First-principles data

quartz (SiO2) in P3221, B_Si–V_O complex, spin-polarized, total moment 0 μB at charge state +1 and 1 μB at charge state 0, not the lowest-energy structure but a metastable one at charge state 0 | DD-r2SCAN (remark: such values missed their lab check) | Franck–Condon energy EFC in final charge state +1, from the ground-state geometry of initial charge state 0 3.24 eV
zinc-blende SiGe in F-43m, interstitial Fe, an ordered alloy, net spin 3 μB at charge +1 and 2 μB at charge 0 | hybrid DFT (HSE06) (remark: such values missed their lab check) | Franck–Condon energy EFC in final charge state +1, from the ground-state geometry of initial charge state 0 0.12 eV | HR factor, q = +1, starting at the q = 0 geometry 6.1 | ħΩ (charge +1, +1/0 configuration coordinate) 20 meV | Franck–Condon energy EFC in final charge state 0, from the ground-state geometry of initial charge state +1 0.12 eV | HR factor, q = 0, starting at the q = +1 geometry 5.8 | ħΩ (charge 0, +1/0 configuration coordinate) 21 meV